Computed values

r²SCAN+D3(BJ) run on Sc₂Se₃ (scandium sesquiselenide), 2D form, 2L, θ = 0°, Se aligned over a deeper Se atom finished: bilayer binding energy = 0.319 J/m^2